Simulation summary

Nb2WCo4Ag (#47), -3% uniaxial strain along [100] by DFT (r2SCAN) → distance from cobalt to the furthest atom in its first coordination sphere 2.807 Å, mean lateral strain ε_lat 1.252 %